crystal	space group	method	result
KAgC2	P4/mmm	DFT (r2SCAN)	G 16 GPa; Young's modulus 40 GPa
Br2CGd2	#164	r2SCAN+rVV10	density ρ 6.62 g/cm^3; atomisation energy per atom 5.31 eV/atom
FeGeSb2Ti4	#140	DFT (r2SCAN)	magnetization M 0.0 μB/atom
PoSr2Te4	#65	r2SCAN+rVV10	enthalpy of formation -1.1 eV/atom
Ti2Si	I4/mcm	the RPA on formation and cohesion (on PBEsol's orbitals)	cohesive energy E_coh from ACFDT-RPA 5.02 eV/atom
FeH3O3	#161	r2SCAN+U+rVV10	highest magnetic moment on any atom 4.01 μ_B; magnetization 0.00 T; energy of the lowest non-ferromagnetic order relative to the ferromagnetic state -165 meV per magnetic atom
AgCs2F6Rb	#225	r2SCANh	computed band gap 2.7 eV
Cr2F5	#65	DFT (PBE)	enthalpy of formation -2.5 eV/atom